LDA gives ScF3 (space group P6_3/mmc) a calculated smallest direct gap of 5.039 eV.

WC gives TiFePtNi (space group P4mm) (in the unit cell of MnFePtNi) a total magnetic moment per atom of 0.68 μB per atom.

r²SCAN predicts that CaFeSi2O6 (space group C2/c) (spins ferromagnetic) has an E_f of -2.83 eV per atom. As measured, CaFeSi2O6 (hedenbergite, C2/c) has a formation enthalpy of -2845.4 kJ/mol (298 K).

r²SCAN gives Ti2Cu3Ga (space group Cmmm) (remark: doubtful; without LO-TO splitting) a highest Γ-point phonon frequency of 271 cm⁻¹.

PBEsol+DMFT gives Fe3Cu4 (space group R3) (+4.5% biaxial strain parallel to (10-10)) a calculated bandgap energy of 0.00 eV.

HSE06 gives BaCaAg2As2 (space group P-3m1) (-1.5% uniaxial strain along [11-20]) a mean atomic volume of 24.8 Å3/atom.

r²SCAN predicts that Pd6TlSb (space group P4/mmm) has an E_f of -0.34 eV per atom.

rVV10 gives C2H7ClN4O4Se (space group P-1) a B0 of 18 GPa.

GGA-PBEsol gives Ti2ZrSe2Te4 (space group P3m1) (-1.6% biaxial strain parallel to (0001)) a calculated bandgap energy of 0.00 eV.

GGA-PBEsol gives Sc2MnCuCd4 (space group Amm2) a density of states within about 0.2 eV of the Fermi energy of 0.684 states/eV per atom, a spin polarisation of the electronic states near the Fermi level of -16.29 % and a largest local spin magnetic moment μ_spin of 3.307 μB.

r²SCAN predicts that TaRuGe (space group P-6m2) has a mean atomic volume of 15.3 Å3/atom.

rev-vdW-DF2 predicts that InNbF8 (space group Amm2) has a threshold energy for strong absorption (10 per micrometer) of 4.827 eV, a reflectance (589 nm) of 7.556 %, a n at 589 nm of 1.758, a k at 589 nm of 0.000, a n at 193 nm of 1.882 and a k at 193 nm of 0.876.

LDA predicts that Rb2LiInH6 (space group Fm-3m) has a calculated smallest direct gap of 1.323 eV.

HSE06 predicts that LaRuPbSi (space group P2_1/m) (uniaxial strain ε = -1% along [010]) has a mean atomic volume of 22.0 Å3/atom.

PET-OMat-S (machine-learned potential) predicts that NaGaBi (space group C2/m) has a mean atomic volume of 30.0 Å3/atom.

WC gives VMo2 (space group I4/mmm) a mean atomic volume of 14.6 Å3/atom.

BEEF-vdW gives La2CdZnSb2O2 (space group P-4m2) a mean atomic volume of 23.0 Å3/atom.

r²SCAN gives AgCuSn (space group I4/mmm) an a-axis lattice constant of 4.184 Å, a c-axis length of 12.63 Å, a volumetric mass density of 8.714 g/cm³ and an average nearest-neighbor distance ⟨dNN⟩ of 2.712 Å.

HSE06 gives Ti4CoIr8Al3 (space group P4/mmm) (at 8 GPa) a calculated bandgap energy of 0.00 eV.

r²SCAN gives SrNb6O16 (space group Amm2) an average electron effective mass of 0.61 m_e.

LDA predicts that W (space group Im-3m) (uniaxial strain ε = -1.5% along [110]) has a density of states within about 0.2 eV of the Fermi energy of 0.465 states/eV per atom, an average vF of 8.353 10⁵ m/s, an energy relative to the unstrained structure of 4.470 meV atom⁻¹ and a uniaxial stress (+ tensile, − compressive) of -6.020 GPa.

GGA-PBEsol gives YUO4 (space group P4/mmm) (+2.4% (001) biaxial strain, out-of-plane dimension fixed) (remark: doubtful) a density of states within about 0.2 eV of the Fermi energy of 0.854 states/eV per atom and a spin polarisation of the electronic states near the Fermi level of 98.46 %.

GGA-PBEsol predicts that Ti5Mo3 (space group P4/mmm) (remark: doubtful: it relaxed to a cell whose proportions differ from the given one's by over 8%) has an E_f of -0.06 eV per atom.

GGA-PBEsol predicts that TaMo (space group Fd-3m) (on the lattice of WMo) has a Poisson's ratio (Hill) of 0.354, a longitudinal wave velocity of the polycrystalline aggregate of 5.373 km/s, a vt (polycrystal) of 2.555 km/s and a Debye temperature ΘD from the average sound velocity of 343.1 K.